First-principles data

formula	space group	theory	real part ε1 of the complex permittivity for 633 nm light	imaginary permittivity ε″ at 633 nm
AlPd₆Sr₂Si	C2/m, #12	r²SCAN	0.24	17